Calculated properties

compound & theory & remark & result \\
\hline
In0.5Al0.5As/Al0.6875Ga0.3125As0.5625Sb0.4375 heterojunction, pseudomorphic on InP(001) & HSE06 with spin–orbit coupling & - & conduction band lineup (Al0.6875Ga0.3125As0.5625Sb0.4375 measured from In0.5Al0.5As) 0.462 eV; valence band lineup (In0.5Al0.5As measured from Al0.6875Ga0.3125As0.5625Sb0.4375) -0.365 eV; theoretical band gap of In0.5Al0.5As 1.43 eV; theoretical band gap of Al0.6875Ga0.3125As0.5625Sb0.4375 1.53 eV \\
GaAs/GaAs0.6875P0.3125 heterojunction, pseudomorphic on GaAs(110) & HSE06 with spin–orbit coupling & - & conduction band lineup (GaAs0.6875P0.3125 measured from GaAs) 0.0989 eV; valence band lineup (GaAs measured from GaAs0.6875P0.3125) 0.101 eV; theoretical band gap of GaAs 1.30 eV; theoretical band gap of GaAs0.6875P0.3125 1.50 eV \\
AlSb/AlAs0.0625Sb0.9375 heterojunction, pseudomorphic on GaSb(001) & HSE06 with spin–orbit coupling & - & conduction band lineup (AlAs0.0625Sb0.9375 measured from AlSb) 0.00246 eV; valence band lineup (AlSb measured from AlAs0.0625Sb0.9375) 0.0430 eV; theoretical band gap of AlSb 1.46 eV; theoretical band gap of AlAs0.0625Sb0.9375 1.50 eV \\
Al0.75Ga0.25P/GaP heterojunction, pseudomorphic on Al0.75Ga0.25P(001) & HSE06 with spin–orbit coupling & - & conduction band lineup (GaP measured from Al0.75Ga0.25P) 0.396 eV; valence band lineup (Al0.75Ga0.25P measured from GaP) -0.468 eV; theoretical band gap of Al0.75Ga0.25P 2.24 eV; theoretical band gap of GaP 2.17 eV \\
Si0.78125Ge0.21875/Ge heterojunction, pseudomorphic on Si0.875Sn0.125(001) & HSE06 with spin–orbit coupling & - & conduction band lineup (Ge measured from Si0.78125Ge0.21875) 0.525 eV; valence band lineup (Si0.78125Ge0.21875 measured from Ge) -0.617 eV; theoretical band gap of Si0.78125Ge0.21875 0.786 eV; theoretical band gap of Ge 0.694 eV \\
In0.6875Al0.3125P/In0.9375Ga0.0625P on InP(001) & HSE06 with spin–orbit coupling & - & conduction band lineup (In0.9375Ga0.0625P measured from In0.6875Al0.3125P) -0.417 eV; valence band lineup (In0.6875Al0.3125P measured from In0.9375Ga0.0625P) -0.0524 eV; theoretical band gap of In0.6875Al0.3125P 1.83 eV; theoretical band gap of In0.9375Ga0.0625P 1.36 eV \\
Ge/Si0.1875Ge0.6875Sn0.125 heterojunction, pseudomorphic on Si0.3125Ge0.6875(001) & HSE06 with spin–orbit coupling & - & conduction band lineup (Si0.1875Ge0.6875Sn0.125 measured from Ge) -0.0749 eV; valence band lineup (Ge measured from Si0.1875Ge0.6875Sn0.125) -0.0681 eV; theoretical band gap of Ge 0.699 eV; theoretical band gap of Si0.1875Ge0.6875Sn0.125 0.556 eV \\
GaP/GaAs0.4375P0.5625 heterojunction, pseudomorphic on GaAs0.5625P0.4375(001) & HSE06 with spin–orbit coupling & - & conduction band lineup (GaAs0.4375P0.5625 measured from GaP) 0.244 eV; valence band lineup (GaP measured from GaAs0.4375P0.5625) -0.150 eV; theoretical band gap of GaP 1.87 eV; theoretical band gap of GaAs0.4375P0.5625 1.96 eV \\
GaP0.125Sb0.875/AlSb heterojunction, pseudomorphic on GaSb(001) & HSE06 with spin–orbit coupling & - & conduction band lineup (AlSb measured from GaP0.125Sb0.875) 0.535 eV; valence band lineup (GaP0.125Sb0.875 measured from AlSb) 0.425 eV; theoretical band gap of GaP0.125Sb0.875 0.495 eV; theoretical band gap of AlSb 1.46 eV \\
Al0.6875Ga0.3125N/AlN heterojunction, pseudomorphic on AlN(0001) & HSE06 with spin–orbit coupling & - & conduction band lineup (AlN measured from Al0.6875Ga0.3125N) 0.560 eV; theoretical band gap of Al0.6875Ga0.3125N 4.80 eV; theoretical band gap of AlN 5.64 eV \\
β-Al1.5Ga0.5O3/β-Al0.75Ga1.25O3 on β-Al1.25Ga0.75O3(010) & a dielectric-dependent hybrid with spin–orbit coupling & - & conduction band lineup (β-Al0.75Ga1.25O3 measured from β-Al1.5Ga0.5O3) -0.752 eV; theoretical band gap of β-Al1.5Ga0.5O3 7.00 eV; theoretical band gap of β-Al0.75Ga1.25O3 6.10 eV \\
GaSb/GaAs0.375Sb0.625 heterojunction, pseudomorphic on GaSb(001) & HSE06 with spin–orbit coupling & - & conduction band lineup (GaAs0.375Sb0.625 measured from GaSb) -0.377 eV; valence band lineup (GaSb measured from GaAs0.375Sb0.625) 0.0415 eV; theoretical band gap of GaSb 0.589 eV; theoretical band gap of GaAs0.375Sb0.625 0.254 eV \\
In0.9375Al0.0625As0.875Sb0.125/In0.8125Al0.125Ga0.0625As0.75Sb0.25 heterojunction, pseudomorphic on GaSb(001) & HSE06 with spin–orbit coupling & - & conduction band lineup (In0.8125Al0.125Ga0.0625As0.75Sb0.25 measured from In0.9375Al0.0625As0.875Sb0.125) 0.143 eV; valence band lineup (In0.9375Al0.0625As0.875Sb0.125 measured from In0.8125Al0.125Ga0.0625As0.75Sb0.25) -0.0759 eV; theoretical band gap of In0.9375Al0.0625As0.875Sb0.125 0.250 eV; theoretical band gap of In0.8125Al0.125Ga0.0625As0.75Sb0.25 0.317 eV \\
Al0.4375Ga0.5625As/AlAs0.4375P0.5625 heterojunction, pseudomorphic on AlAs0.3125P0.6875(110) & HSE06 with spin–orbit coupling & - & conduction band lineup (AlAs0.4375P0.5625 measured from Al0.4375Ga0.5625As) -0.273 eV; valence band lineup (Al0.4375Ga0.5625As measured from AlAs0.4375P0.5625) 0.721 eV; theoretical band gap of Al0.4375Ga0.5625As 1.57 eV; theoretical band gap of AlAs0.4375P0.5625 2.02 eV \\
In0.625Al0.375As0.9375P0.0625/GaSb on GaSb(001) & HSE06 with spin–orbit coupling & - & conduction band lineup (GaSb measured from In0.625Al0.375As0.9375P0.0625) 0.415 eV; valence band lineup (In0.625Al0.375As0.9375P0.0625 measured from GaSb) -0.655 eV; theoretical band gap of In0.625Al0.375As0.9375P0.0625 0.829 eV; theoretical band gap of GaSb 0.589 eV \\
In0.6875Al0.3125As/Al0.1875Ga0.8125As on In0.75Ga0.25P(001) & HSE06 with spin–orbit coupling & - & conduction band lineup (Al0.1875Ga0.8125As measured from In0.6875Al0.3125As) 0.197 eV; valence band lineup (In0.6875Al0.3125As measured from Al0.1875Ga0.8125As) 0.00929 eV; theoretical band gap of In0.6875Al0.3125As 1.03 eV; theoretical band gap of Al0.1875Ga0.8125As 1.24 eV \\
GaSb/CdS0.6875Te0.3125 on InAs(110) & HSE06 with spin–orbit coupling & this method failed a lab check: barrier for electrons & conduction band lineup (CdS0.6875Te0.3125 measured from GaSb) -0.606 eV \\
Zn0.375Cd0.625Se/Zn0.25Cd0.4375Mg0.3125S0.6875Se0.125Te0.1875 heterojunction, pseudomorphic on InP(001) & HSE06 with spin–orbit coupling & - & conduction band lineup (Zn0.25Cd0.4375Mg0.3125S0.6875Se0.125Te0.1875 measured from Zn0.375Cd0.625Se) 0.368 eV; valence band lineup (Zn0.375Cd0.625Se measured from Zn0.25Cd0.4375Mg0.3125S0.6875Se0.125Te0.1875) 0.116 eV; theoretical band gap of Zn0.375Cd0.625Se 1.62 eV; theoretical band gap of Zn0.25Cd0.4375Mg0.3125S0.6875Se0.125Te0.1875 2.10 eV \\
KNb0.5Sb0.5O3/SrSnO3 heterojunction, pseudomorphic on KNbO3(001) & a dielectric-dependent hybrid with spin–orbit coupling & this method failed a lab check: barrier for electrons & conduction band lineup (SrSnO3 measured from KNb0.5Sb0.5O3) -0.201 eV \\
In0.9375Ga0.0625As0.9375Sb0.0625/In0.9375Al0.0625As0.8125Sb0.1875 on InAs(001) & HSE06 with spin–orbit coupling & - & conduction band lineup (In0.9375Al0.0625As0.8125Sb0.1875 measured from In0.9375Ga0.0625As0.9375Sb0.0625) 0.142 eV; valence band lineup (In0.9375Ga0.0625As0.9375Sb0.0625 measured from In0.9375Al0.0625As0.8125Sb0.1875) -0.0994 eV; theoretical band gap of In0.9375Ga0.0625As0.9375Sb0.0625 0.202 eV; theoretical band gap of In0.9375Al0.0625As0.8125Sb0.1875 0.244 eV \\
Zn0.1875Cd0.8125Se/Hg0.625Cd0.1875Mg0.1875S0.875Se0.125 on InP(001) & HSE06 with spin–orbit coupling & - & conduction band lineup (Hg0.625Cd0.1875Mg0.1875S0.875Se0.125 measured from Zn0.1875Cd0.8125Se) -0.487 eV; valence band lineup (Zn0.1875Cd0.8125Se measured from Hg0.625Cd0.1875Mg0.1875S0.875Se0.125) 0.253 eV; theoretical band gap of Zn0.1875Cd0.8125Se 1.46 eV; theoretical band gap of Hg0.625Cd0.1875Mg0.1875S0.875Se0.125 1.22 eV \\
In0.25Al0.4375Ga0.3125N/In0.1875Ga0.8125N heterojunction, pseudomorphic on GaN(0001) & HSE06 with spin–orbit coupling & - & conduction band lineup (In0.1875Ga0.8125N measured from In0.25Al0.4375Ga0.3125N) -0.302 eV \\
Zn0.5625Cd0.4375Se/Zn0.625Cd0.3125Mg0.0625Se heterojunction, pseudomorphic on Zn0.875Cd0.125Se(001) & HSE06 with spin–orbit coupling & - & conduction band lineup (Zn0.625Cd0.3125Mg0.0625Se measured from Zn0.5625Cd0.4375Se) 0.136 eV; valence band lineup (Zn0.5625Cd0.4375Se measured from Zn0.625Cd0.3125Mg0.0625Se) 0.0638 eV; theoretical band gap of Zn0.5625Cd0.4375Se 1.78 eV; theoretical band gap of Zn0.625Cd0.3125Mg0.0625Se 1.98 eV \\
Zn0.3125Cd0.6875Se/Cd0.4375Mg0.5625S0.25Se0.75 heterojunction, pseudomorphic on InP(001) & HSE06 with spin–orbit coupling & - & conduction band lineup (Cd0.4375Mg0.5625S0.25Se0.75 measured from Zn0.3125Cd0.6875Se) 0.471 eV; valence band lineup (Zn0.3125Cd0.6875Se measured from Cd0.4375Mg0.5625S0.25Se0.75) 0.535 eV; theoretical band gap of Zn0.3125Cd0.6875Se 1.56 eV; theoretical band gap of Cd0.4375Mg0.5625S0.25Se0.75 2.56 eV \\
Zn0.875Cd0.125Se/Zn0.9375Mg0.0625Se heterojunction, pseudomorphic on Zn0.875Cd0.125Se(001) & HSE06 with spin–orbit coupling & - & conduction band lineup (Zn0.9375Mg0.0625Se measured from Zn0.875Cd0.125Se) 0.132 eV; valence band lineup (Zn0.875Cd0.125Se measured from Zn0.9375Mg0.0625Se) 0.0511 eV; theoretical band gap of Zn0.875Cd0.125Se 2.14 eV; theoretical band gap of Zn0.9375Mg0.0625Se 2.32 eV \\
In0.3125Al0.3125Ga0.375As0.625Sb0.375/In0.875Al0.125As heterojunction, pseudomorphic on InAs(001) & HSE06 with spin–orbit coupling & - & conduction band lineup (In0.875Al0.125As measured from In0.3125Al0.3125Ga0.375As0.625Sb0.375) -0.463 eV; valence band lineup (In0.3125Al0.3125Ga0.375As0.625Sb0.375 measured from In0.875Al0.125As) 0.288 eV; theoretical band gap of In0.3125Al0.3125Ga0.375As0.625Sb0.375 0.662 eV; theoretical band gap of In0.875Al0.125As 0.487 eV \\
Si0.59375Ge0.40625/Si heterojunction, pseudomorphic on Ge(001) & HSE06 with spin–orbit coupling & - & conduction band lineup (Si measured from Si0.59375Ge0.40625) -0.341 eV; valence band lineup (Si0.59375Ge0.40625 measured from Si) 0.195 eV; theoretical band gap of Si0.59375Ge0.40625 0.614 eV; theoretical band gap of Si 0.469 eV \\
In0.9375Ga0.0625As0.6875P0.3125/In0.6875Ga0.3125As0.6875P0.3125 on InP(001) & HSE06 with spin–orbit coupling & - & conduction band lineup (In0.6875Ga0.3125As0.6875P0.3125 measured from In0.9375Ga0.0625As0.6875P0.3125) 0.0578 eV; valence band lineup (In0.9375Ga0.0625As0.6875P0.3125 measured from In0.6875Ga0.3125As0.6875P0.3125) 0.0812 eV; theoretical band gap of In0.9375Ga0.0625As0.6875P0.3125 0.653 eV; theoretical band gap of In0.6875Ga0.3125As0.6875P0.3125 0.792 eV \\
Hg0.125Cd0.875Te/Hg0.3125Mg0.6875Te heterojunction, pseudomorphic on Zn0.1875Cd0.8125Te(001) & HSE06 with spin–orbit coupling & - & conduction band lineup (Hg0.3125Mg0.6875Te measured from Hg0.125Cd0.875Te) 0.278 eV; valence band lineup (Hg0.125Cd0.875Te measured from Hg0.3125Mg0.6875Te) 0.335 eV; theoretical band gap of Hg0.125Cd0.875Te 1.00 eV; theoretical band gap of Hg0.3125Mg0.6875Te 1.61 eV \\
Ge/Hg0.125Zn0.875S0.0625Se0.9375 heterojunction, pseudomorphic on Ge(110) & HSE06 with spin–orbit coupling & this method failed a lab check: barrier for electrons & conduction band lineup (Hg0.125Zn0.875S0.0625Se0.9375 measured from Ge) -0.127 eV \\
β-Ga2O3/β-Al1.25Ga0.75O3 heterojunction, pseudomorphic on β-Al0.5Ga1.5O3(010) & a dielectric-dependent hybrid with spin–orbit coupling & - & conduction band lineup (β-Al1.25Ga0.75O3 measured from β-Ga2O3) 1.33 eV; theoretical band gap of β-Ga2O3 5.16 eV; theoretical band gap of β-Al1.25Ga0.75O3 6.53 eV \\
β-Al0.75In0.5Ga0.75O3/β-Al1.25In0.25Ga0.5O3 heterojunction, pseudomorphic on β-Al0.75In0.5Ga0.75O3(010) & a dielectric-dependent hybrid with spin–orbit coupling & - & conduction band lineup (β-Al1.25In0.25Ga0.5O3 measured from β-Al0.75In0.5Ga0.75O3) 0.695 eV; theoretical band gap of β-Al0.75In0.5Ga0.75O3 4.95 eV; theoretical band gap of β-Al1.25In0.25Ga0.5O3 5.77 eV \\